{"formula": "(010) Al6As3P2Sb surface", "sg": "Cm, #8", "case": "film thickness 12.1 Å", "xc": "HSE06@PBE", "E_vac − E_CBM [eV]": 3.5}
{"formula": "α-lead(II) oxide", "case": "sheet, 1 monolayer", "xc": "WC", "E_vac − E_CBM [eV]": 1.6}